[DFT-r2SCAN] YCuSb (space group P63/mmc): ρ_calc = 6.90 g/cc, energy relative to the most stable decomposition products = 62 meV per atom, cohesive energy (E_coh) = 4.39 eV/atom, density of states at the Fermi level = 0.10 per eV per atom
[DFT-r2SCAN] Mg2TiO4 (space group Pnma): ρ_calc = 3.41 g/cc, energy relative to the most stable decomposition products = 68 meV per atom, cohesive energy (E_coh) = 5.88 eV/atom; vs experiment: Mg2TiO4 (Fd-3m): density = 3.52 g/cm³ (single crystal, synthetic octahedral crystals, specific gravity)